Calculated properties

[r2SCAN] Sc3Pd3Ge2Si (#189): resistivity × MFP, worst axis = 19.2 ×10⁻¹⁶ Ω m²
[r2SCAN] TaMn2FeC (#123): theoretical band gap including spin-orbit coupling = 0.00 eV
[r2SCAN] Cu2Al5 (C2/c): average Bader volume per Cu atom = 26.6 Å^3, average Bader volume per Al atom = 10.6 Å^3
[r2SCAN] Mn2SnS4 (#227): size of the spin moment per manganese atom with spin-orbit interaction included = 4.28 Bohr magnetons